DFT results

Formula	Symmetry	Theory	Atomic volume [A^3/atom]
tetragonal Cu$_{2}$AgAu	P4/mmm, no. 123	PET-OMAD-S (machine-learned potential)	14
SrRuP	P4/nmm	MACE-MPA-0 (machine-learned potential)	24
SrAu4In	F-43m	rSCAN	21
trigonal InRbAsH	P3m1, no. 156	GGA-PBEsol	26